formula & case & functional & remark & ground-state q$_{Bader}$(O) [e] & q$_{Bader}$(O) with the core hole (hole charge included) [e] \\
\hline
α-cristobalite SiO2(101) with 4.9 single silanols per nm² & surface O atom (bonded to Si, and to Mo of the adsorbate; 0.2 Å below the adsorbate-free surface's top heavy atom) beside the adsorbed product of the step O-MoCl4* + H2O → O-MoCl3(OH)* + HCl (earlier: MoCl5 binds at O-H and loses Cl as HCl), coverage 0.61 per nm² & r2SCAN on r2SCAN+rVV10 geometries & the product may have lower forms & -1.25 & -0.79 \\